Simulation summary

Compound; Space group; Method; Calculated change of the functional's gap to the rock-salt form [eV]; Change of volume to the rock-salt form [%]
MgTe; P4/nmm; the relaxation of a second structure type (r2SCAN+rVV10); -1.36; -17.2
MgPo; F-43m; the relaxation of a second structure type (r2SCAN+rVV10); -1.28; -21.8
LiI; P63mc; the relaxation of a second structure type (r2SCAN); -0.06; -17.4